DFT results

r²SCAN predicts that Zr3NbCo8 in R3m has a B0 of 175 GPa.
r2SCAN+rVV10 gives Ca2CuBe2P3 in P63/mmc a shear modulus G of 59 GPa and a Young's modulus of elasticity of 144 GPa.